DFT results

Crystal, Symmetry, Theory, Cell volume per atom [Å3/atom]
MgMn(OH)6, "R3, rhombohedral", r2SCAN+rVV10, 7